Simulation summary

With hybrid DFT (HSE06), we obtain for an added Fe atom (bonded to 6 O at 2.01 to 2.18 Å; 3.7 Å into the bixbyite In2O3 from the interface) at Fe on In's site with added H (charge +1; spin moment 5 μB; 3.8 Å into the bixbyite In2O3 from the interface) in a stack of amorphous Al2O3 on bixbyite In2O3(001) (remark: one small model of the interface) an intrinsic-atomic-orbital (IAO) charge of Fe (ground state) of 1.85 e.